First-principles data

## F5 H4 K1 (I41/a, no. 88)
DFT-r2SCAN results
electron Fröhlich coupling constant: 5.36
binding energy of the electron polaron: 265 meV
electron polaron effective mass: 3.0 m_e
valence-band Fröhlich constant: 26.2
average LO phonon energy: 46 meV

## Hg1 Mg1 Te2 (I-42d, no. 122), p-type carriers
HSE06+SOC results
Seebeck coefficient at 900 K and a carrier concentration of 1e+18 cm⁻³: 642 μV K⁻¹
Seebeck coefficient at 900 K and a carrier concentration of 1e+19 cm⁻³: 444 μV K⁻¹
Seebeck coefficient at 900 K and a carrier concentration of 1e+20 cm⁻³: 252 μV K⁻¹
Seebeck coefficient at 900 K and a carrier concentration of 1e+21 cm⁻³: 100 μV K⁻¹

## Ba2 O8 Te3 (C2/c, no. 15)
r2SCAN+rVV10 and r2SCAN results
wavenumber of the most intense infrared band: 249 cm-1
intensity of the strongest IR band: 899 km/mol
total integrated IR intensity: 6682 km/mol
largest ω_LO among the polar modes: 783 cm-1

## AgCuZnF6 (P-31c)
r2SCAN and HSE06 results
largest ω_LO among the polar modes: 486 cm-1